| crystal | symmetry | method | remark | result |
|---|---|---|---|---|
| MgAg4Zn2Ga | P4/mmm | DFT (r2SCAN) | - | ρ 8.356 g/cm³; mean nearest-neighbour distance 2.763 angstrom; a 4.336 angstrom; lattice parameter c 6.936 angstrom; average Ag-site bond length (12 nearest neighbors) 2.873 angstrom |
| A15 Zr3Au | Pm-3n | DFT-PBEsol | - | formation energy from the elements -0.40 eV per atom |
| HfSn4S6Se4 | P3m1 | r²SCAN+D3(BJ) | - | lowest q = 0 optical phonon frequency ν_opt (minus sign if imaginary) 12.93 cm-1 |
| VMo5 | Cmmm, No. 65 | hybrid DFT (HSE06) | without LO-TO splitting | highest optical phonon frequency at Γ 309 cm-1 |